First-principles data

fluorinated anatase TiO2(101) at an F density of 10.3 per nm², reaction Ti(HCOO)* + F* + HCOOH(g) → Ti(HCOO)2* + HF(g) at a top Ti atom (originally bonded to 4 O and 2 F), surface area of 1.16 nm² per cell / RPBE//r2SCAN+rVV10 (remark: not checked against measurements) / energy change on ligand uptake 0.71 eV